compound & space group & theory & result \\
\hline
Cs$_{3}$SeS$_{2}$ & #189 & HSE06 under pressure (with r2SCAN+rVV10's cells and pressures) & HSE06 band gap volume deformation potential 2.66 eV; derivative of the minimum direct HSE06 bandgap with respect to ln V 1.02 eV \\
K3SeF & Pm-3m & HSE06 under pressure (with r2SCAN's cells and pressures) & HSE06 band gap volume deformation potential -4.46 eV; derivative of the minimum direct HSE06 bandgap with respect to ln V -4.46 eV \\
ordered RbCdBr$_{2.5}$Cl$_{0.5}$ & #83 & HSE06 under pressure (with PBEsol's cells and pressures) & HSE06 band gap volume deformation potential -3.60 eV; derivative of the minimum direct HSE06 bandgap with respect to ln V -3.48 eV \\
vacancy-ordered double perovskite cesium tellurium bromide & #225 & HSE06 under pressure (with r2SCAN's cells and pressures) & HSE06 band gap volume deformation potential 2.24 eV; derivative of the minimum direct HSE06 bandgap with respect to ln V 1.40 eV \\
RbGeCl3 & Pm-3m & HSE06 under pressure (with r2SCAN+rVV10's cells and pressures) & HSE06 band gap volume deformation potential 6.73 eV; derivative of the minimum direct HSE06 bandgap with respect to ln V 6.73 eV \\
RbNaSn2O3 & R32 & HSE06, on r2SCAN's cells & HSE06 band gap volume deformation potential 2.74 eV; pressure coefficient of the HSE06 band gap -124.2 meV per GPa \\